DFT results

## Cr/o-Hf₀.₅Zr₀.₅O₂/Cr stack in short circuit ((001)-oriented Pca2_1 film, (110)-oriented metal), 8 cation planes thick, ordered alloy, bcc Cr strained to fit the film, abrupt single-domain model, polarization counted from cubic fluorite, polarized from bottom to top, with one O moved from the film's outermost layer into the electrode at the top interface, one per 79 Å², neutral cell
r²SCAN+rVV10 results
remark: not checked against measurements; the electrode is strained by up to 5.4%
electrons transferred from defect to bottom-electrode atoms (Bader): -0.08
electrons transferred from defect to top-electrode atoms (Bader): -0.39
q_Bader of the moved O: -1.29 e
depth of the moved O inside the electrode, from its first metal plane: 0.83 Å